First-principles data

With PET-OMat-S (machine-learned potential), we obtain for Ca2Pb3SnSb2 (P-4m2) a c44 of 15.62 GPa and a frequency of the highest optical mode at Γ in the computed cell of 146.2 cm^-1.
Calculations on PdNiIn3 (P3m1) with PET-OMat-S (machine-learned potential) yield a c44 of 41.94 GPa, a Poisson's ratio (Voigt–Reuss–Hill average) of 0.311, a polycrystalline longitudinal sound velocity of 4.014 km s⁻¹, an aggregate shear-wave velocity VS of 2.102 km s⁻¹ and an elastic Debye temperature θD of 260.1 K.
With SevenNet-l3i5 (machine-learned potential), we obtain for MoO3 (P6/mmm) a c44 of 44.79 GPa.
Calculations on Cd3HgSSe3 (R3m) with Stillinger-Weber (force field) yield a c44 of 27.37 GPa, a frequency of the highest optical mode at Γ in the computed cell of 345.4 cm^-1, a Poisson's ratio (Voigt–Reuss–Hill average) of 0.272, a polycrystalline longitudinal sound velocity of 3.917 km s⁻¹, an aggregate shear-wave velocity VS of 2.192 km s⁻¹ and an elastic Debye temperature θD of 242.0 K.
Calculations on MgZnSe2 (P3m1) with MACE-MPA-0 (machine-learned potential) yield a c44 of 17.01 GPa.
With Stillinger-Weber (force field), we obtain for Zn3SSeTe (P3m1) a c44 of 29.71 GPa, a Poisson's ratio (Voigt–Reuss–Hill average) of 0.324, a polycrystalline longitudinal sound velocity of 5.274 km s⁻¹, an aggregate shear-wave velocity VS of 2.693 km s⁻¹ and an elastic Debye temperature θD of 311.9 K.
Calculations on TaPO5 (P4/nmm) with DFT-r2SCAN yield a c44 of 53.80 GPa, a Poisson's ratio (Voigt–Reuss–Hill average) of 0.279, a polycrystalline longitudinal sound velocity of 6.513 km s⁻¹, an aggregate shear-wave velocity VS of 3.606 km s⁻¹ and an elastic Debye temperature θD of 524.0 K.
With PET-MAD-S 1.6 (machine-learned potential), we obtain for hexagonal WO3 (P6/mmm) a c44 of 61.41 GPa, a Poisson's ratio (Voigt–Reuss–Hill average) of 0.230, a polycrystalline longitudinal sound velocity of 7.032 km s⁻¹, an aggregate shear-wave velocity VS of 4.163 km s⁻¹ and an elastic Debye temperature θD of 557.9 K. Experimentally, WO3 (phase not stated) has a Debye temperature of 380 K (1 to 55 K, calorimetric, heat capacity).
With SevenNet-0 (machine-learned potential), we obtain for RbKSn2O3 (R-3m) a c44 of 5.35 GPa, a frequency of the highest optical mode at Γ in the computed cell of 603.7 cm^-1, a Poisson's ratio (Voigt–Reuss–Hill average) of 0.217, a polycrystalline longitudinal sound velocity of 2.930 km s⁻¹, an aggregate shear-wave velocity VS of 1.760 km s⁻¹ and an elastic Debye temperature θD of 202.7 K.
With PET-OMat-S (machine-learned potential), we obtain for Y2Pt2BiSb (R3m) a c44 of 45.06 GPa, a Poisson's ratio (Voigt–Reuss–Hill average) of 0.287, a polycrystalline longitudinal sound velocity of 3.948 km s⁻¹, an aggregate shear-wave velocity VS of 2.157 km s⁻¹ and an elastic Debye temperature θD of 245.5 K.
With MACE-MPA-0 (machine-learned potential), we obtain for Co6PdPtSi8 (R3) a c44 of 79.35 GPa, a frequency of the highest optical mode at Γ in the computed cell of 409.1 cm^-1 and a ΔH_mix relative to Co3PtSi4 (R3) and Co3PdSi4 (R3) of -0.524 meV per atom.
With DFT-r2SCAN, we obtain for ilmenite-type LiNbO3 (R-3) a c44 of 21.87 GPa, a Poisson's ratio (Voigt–Reuss–Hill average) of 0.304, a polycrystalline longitudinal sound velocity of 5.734 km s⁻¹, an aggregate shear-wave velocity VS of 3.042 km s⁻¹ and an elastic Debye temperature θD of 453.3 K. Measurements on LiNbO3 (R3c) find a longitudinal speed of sound of 6570 m/s, a transverse speed of sound of 3600 m/s (single crystal, quasi-shear wave, about 5 deg from Z axis in Y-Z plane) and a Debye temperature of 503 K. Measurements on LiNbO3 (trigonal, R3c) find a Poisson's ratio of 0.258 (single crystal, 293 K, Hill average of single-crystal constants, adiabatic, resonance).
Calculations on Zn2SeTe (P3m1) with PET-OMAD-S (machine-learned potential) yield a c44 of 20.45 GPa.
Calculations on NaLaO2 (I41/amd) with DFT-PBE yield a c44 of 39.03 GPa, a Poisson's ratio (Voigt–Reuss–Hill average) of 0.308, a polycrystalline longitudinal sound velocity of 5.235 km s⁻¹, an aggregate shear-wave velocity VS of 2.758 km s⁻¹ and an elastic Debye temperature θD of 359.4 K.
With DFT-PBEsol, we obtain for MgScInC2 (P-4m2) a c44 of 18.33 GPa, a Poisson's ratio (Voigt–Reuss–Hill average) of 0.307, a polycrystalline longitudinal sound velocity of 5.655 km s⁻¹, an aggregate shear-wave velocity VS of 2.985 km s⁻¹ and an elastic Debye temperature θD of 395.3 K.
With PET-OMat-S (machine-learned potential), we obtain for In3Ga2P4As (R3m) a c44 of 30.48 GPa, a Poisson's ratio (Voigt–Reuss–Hill average) of 0.263 and an empirically predicted hardness HV of 5.158 GPa.